Simulation summary

We ran PBE on CsNa2BO3 (100) in No. 59 (11.7 Å slab) and found that its ionization potential is 3.98 eV.

When diamond cubic Si (111) in No. 227 (H-capped slab of thickness 18.8 Å) is calculated with SCAN, the ionization potential is 4.91 eV.

When a 2D sheet of W2MoS4Se2 in No. 8 (1 ML) is calculated with rev-vdW-DF2 (remark: doubtful), the ionization potential is 5.83 eV.

We ran PBE+D3(BJ) on a 2D sheet of Be2PI in No. 160 (3-layer-thick film) (remark: doubtful) and found that its ionization potential is 5.23 eV.

When a 2D sheet of In2TeS is calculated with HSEsol (remark: doubtful), the ionization potential is 6.39 eV.

We ran PBE+D3(BJ) on a 2D sheet of Pt2SSe3 in No. 10 (1 ML) and found that its ionization potential is 4.76 eV.

We ran HSE06@PBE on polar orthorhombic ZrO2 (100) (10.6 Å slab) and found that its ionization potential is 8.33 eV.

We ran RPBE on cubic BAs (110) (11.9 Å slab) and found that its ionization potential is 5.04 eV.

We ran LDA on InBP2 (11-20) in No. 160 (3.6 Å slab) and found that its ionization potential is 5.57 eV.

When InGaNAs (11-20) in No. 156 (3.7 Å slab) is calculated with RPBE+D3, the ionization potential is 4.89 eV.

We ran r2SCAN on AlBN2 (11-20) in No. 156 (5.7 Å slab) and found that its ionization potential is 5.26 eV.

We ran LDA on CaV2O6 (110) in No. 12 (13.7 Å slab) and found that its ionization potential is 7.66 eV.

We ran PBEsol on TiSnS4 (110) in No. 74 (10.0 Å slab) and found that its ionization potential is 6.20 eV.

We ran PBEsol on beta-Ga2Se3 (010) (17.5 Å slab) and found that its ionization potential is 5.37 eV.

When a sheet of InTe in R3m (3 layers) is calculated with r2SCAN+D3(BJ) (remark: doubtful), the ionization potential is 5.12 eV.

We ran PBE on the (010) surface of InGaAlP3 in Cm (6.0 Å film) and found that its ionization potential is 5.46 eV.